Task: estimate the rev-vdW-DF2 result for monoclinic Ta$_{5}$Ge [No. 10].
Answer: density of states within about 0.4 eV of the Fermi level 0.798 states/eV per atom

Q: What does rVV10 give for trigonal MnSeF [No. 156] (shear strain of +2.25% between the [11$\bar{2}$0] and [1$\bar{1}$00] directions)?
A: The lowest optical phonon at the zone centre (negative if imaginary) is 122.3 cm⁻¹.

Task: estimate the MS0 result for monoclinic Ca$_{4}$PI$_{5}$ [No. 12].
Answer: volume 36.9 Å³ per atom

Q: What does RS-DDH+SOC give for rhombohedral Ag$_{2}$GeTeO$_{6}$ [No. 146]?
A: The calculated smallest direct gap is 2.667 eV.

Q: What does PBEsol give for rhombohedral B$_{2}$NP [No. 160] (ε$_{biax}$ = +0.75% in the (0001) plane) (remark: without LO-TO splitting)?
A: The highest zone-center phonon is 1074 cm⁻¹.

Task: estimate the vdW-DF-cx result for orthorhombic GeHf$_{3}$C$_{3}$Sn [No. 38].
Answer: density of states within about 0.2 eV of the Fermi level 0.351 states/eV per atom

Q: What does HSE12s give for rhombohedral Cu$_{3}$AsSe$_{3}$S [No. 160] (under an applied pressure of 1 GPa)?
A: The density of states within about 0.2 eV of the Fermi level is 0.111 states/eV per atom.

Q: What does BEEF-vdW give for monoclinic CdPb$_{4}$Te$_{3}$Se$_{2}$ [No. 12]?
A: The volume is 33.2 Å³ per atom.

Q: What does PET-OMat-S (machine-learned potential) give for rhombohedral CuGePAs [No. 160]?
A: The volume is 20.5 Å³ per atom.

Q: What does PBEsol give for tetragonal Au$_{4}$YMg$_{3}$ [No. 123]?
A: The density of states within about 0.2 eV of the Fermi level is 0.417 states/eV per atom.

Q: What does r²SCAN give for orthorhombic Al$_{2}$InNAs$_{2}$ [No. 44] (ε$_{biax}$ = -1.5% in the (100) plane) (remark: without LO-TO splitting)?
A: The highest zone-center phonon is 746 cm⁻¹.

Q: What does SevenNet-0 (machine-learned potential) give for orthorhombic Ga$_{2}$InCa [No. 63]?
A: The volume is 23.0 Å³ per atom.

Q: What does HSE12s give for PtAg3 [Pm-3m]?
A: The calculated band gap is 0.00 eV.

Task: estimate the HSE06 result for tetragonal NbTiY$_{2}$Ge$_{2}$ [No. 115].
Answer: density of states within about 0.2 eV of the Fermi level 0.433 states/eV per atom, spin polarisation near the Fermi level 44.38 %, shear modulus (Hill average) 62.51 GPa, Young's modulus (Hill average) 155.8 GPa, elastic constant C11 169.9 GPa and elastic constant C12 94.69 GPa

Q: What does r²SCAN give for zeta′-SnAu$_{5}$ (-0.75% axial strain in the [0001] direction)?
A: The lowest optical phonon at the zone centre (negative if imaginary) is 35.12 cm⁻¹.

Task: estimate the OFR2 result for tetragonal AlCaLa$_{2}$ [No. 123].
Answer: calculated band gap 0.00 eV